With r2SCAN+rVV10, we obtain for Ir2Ga2Ge in Pbcn a net magnetic moment μ of 0.00 Bohr magnetons per atom.

With DFT-r2SCAN, we obtain for LiCdGa in P-6m2 a net magnetic moment μ of 0.00 Bohr magnetons per atom.

With DFT-r2SCAN, we obtain for Mo2Os in Cmcm a net magnetic moment μ of 0.00 Bohr magnetons per atom.

Calculations on C15 LaPt2 in Fd-3m with r2SCAN+rVV10 yield a net magnetic moment μ of 0.00 Bohr magnetons per atom.

With r2SCAN+rVV10, we obtain for NaBa2O in R-3m a net magnetic moment μ of 0.15 Bohr magnetons per atom.

Calculations on TiPt3 in I4/mmm with DFT-r2SCAN yield a net magnetic moment μ of 0.00 Bohr magnetons per atom.

Calculations on kesterite Cu2ZnSnS4 with DFT-r2SCAN yield a net magnetic moment μ of 0.00 Bohr magnetons per atom.

Calculations on Li2S2 in P4_2/mnm with DFT-r2SCAN yield a net magnetic moment μ of 0.00 Bohr magnetons per atom.

Calculations on RbNa2 in P4/nmm with vdW-DF3-opt2 yield a net magnetic moment μ of 0.00 Bohr magnetons per atom.

Calculations on Sr8Ni2GeSi in P-6m2 with DFT-r2SCAN yield a net magnetic moment μ of 0.00 Bohr magnetons per atom.

With r2SCAN+rVV10, we obtain for ZrTa2Mo in Fm-3m a net magnetic moment μ of 0.00 Bohr magnetons per atom.

Calculations on Ba3TaCuAs4 in P2_1/m with DFT-HSE06 yield a net magnetic moment μ of 0.00 Bohr magnetons per atom.